Simulation summary

gaseous VCl3(OtBu), name: (tert-butoxo)trichlorovanadium | ωB97X-D3(BJ) | maximum Hirshfeld spin population on a single Cl atom 0.04 | net spin population on the t-butoxy moiety from Hirshfeld partitioning -0.01